First-principles data

A substitutional vanadium impurity at the W site (next to 4 Ag, 4 Al and 4 Cu) in W2Ag2CuAl3 in P4mm (on 1 of 8 sublattice sites) was studied in DFT-PBEsol, where its D(E) averaged from about 0.4 eV below to about 0.4 eV above E_F equals 0.610 states/eV per atom, its spin polarization around the Fermi energy equals 0.16 %, its net μ_spin per cell equals 1.969 μ_B and its maximum atom-resolved spin moment equals 1.806 μ_B.
Within DFT-HSE06, a (010)-oriented film of CrPt5 (approximately 12 Å thick, with Ni on the outermost Pt sites) is found to have a D(E) averaged from about 0.2 eV below to about 0.2 eV above E_F of 0.350 states/eV per atom, a spin polarization around the Fermi energy of 46.70 % and a maximum atom-resolved spin moment of 3.226 μ_B.
The (10-10) surface of Sc3RhNi2Sn3 in P-62m (6.3 Å film) was studied in BEEF-vdW, where its work function equals 3.9 eV.
MnFe4Co2Ni in I4/mmm was studied in PBEsol+DMFT, where its largest persistent d-electron local moment in the paramagnet equals 2.759 μ_B and its max. d-shell μ_inst equals 3.177 μ_B.
Within DFT-r2SCAN, La2NiAl4Ge2 in I4/mmm is found to have a cell parameter a of 4.262 angstrom, a lattice parameter c of 19.98 angstrom, a ρ of 5.396 g/cm³, a mean NN distance of 2.684 angstrom and a closest atom–atom distance of 2.490 angstrom.
Within WC, the (11-20) surface plane of RuCoNi2 in P-6m2 (3.8-Å-thick slab) (remark: doubtful: it includes the strain energy of another functional's geometry) is found to have a surface energy σ of 3.1 J/m².
Within r2SCAN+D3(BJ), Cl substituting for O (site 2 of 3) in BaNbP2O8 in C2/m (1 in 24) (remark: doubtful: the average over energy may be far from the value at the Fermi level itself, and can even change the other way) is found to have a D(E) averaged from about 0.4 eV below to about 0.4 eV above E_F of 0.474 states/eV per atom.
La8SbAs4S3 in R-3m was studied in DFT-PBEsol, where its elastic modulus C33 equals 108.5 GPa, its elastic modulus C44 equals 61.37 GPa, its mixing energy relative to La8As5S3 and La8Sb5S3 in the R-3m structure equals 13.38 meV atom⁻¹, its Poisson's ratio (Voigt–Reuss–Hill average) equals 0.261, its isotropic aggregate V_P equals 4.624 km/s and its transverse acoustic velocity v_T in polycrystalline form equals 2.629 km/s.
The (1 0 0) surface plane of Gd2S3-type Sc2O3 (5.6-Å-thick slab) was studied in DFT-HSE06, where its mean NN distance equals 2.058 angstrom, its distance between the top and bottom atomic planes of the slab equals 5.219 angstrom and its closest atom–atom distance equals 2.010 angstrom.
Pd2Ag2Zn in I4/mmm was studied in DFT (LDA), where its D(E) averaged from about 0.4 eV below to about 0.4 eV above E_F equals 0.268 states/eV per atom.
The (0 1 0) surface plane of ordered In0.5Al0.5As0.25Sb0.75 in P1 (8.8-Å-thick slab) was studied in HSE12s (remark: doubtful: it includes the strain energy of another functional's geometry), where its surface energy σ equals 0.5 J/m².
ordered In0.6Al0.2Ga0.2P0.4As0.6 in Pm was studied in DFT-HSE06, where its ρ equals 4.809 g/cm³, its mean NN distance equals 2.501 angstrom, its cell parameter a equals 7.165 angstrom, its b-axis length equals 4.137 angstrom, its lattice parameter c equals 17.13 angstrom and its lattice angle β of the conventional cell equals 98.02 °.
Within DFT (LDA), the (100) surface of Ti2Co2Cu in P4/mbm (13.3 Å film) is found to have a D(E) averaged from about 0.2 eV below to about 0.2 eV above E_F of 0.890 states/eV per atom.
Within DFT-r2SCAN, the (0 1 0) surface plane of SbAlTe3 in P21/m (4.0-Å-thick slab) is found to have a surface energy σ of 0.1 J/m².
The (1 1 0) surface plane of ZnAl3 in P4/mmm (8.0-Å-thick slab) was studied in r2SCAN+D3(BJ)-ATM, where its work function equals 4.5 eV.
A Va_O^{×} center (site 2 of 3) in KH3Cu2P2O8F2 in C2/m (supercell of 36 atoms) was studied in HISS (remark: doubtful), where its calculated largest E_g near the Fermi energy equals 3.679 eV.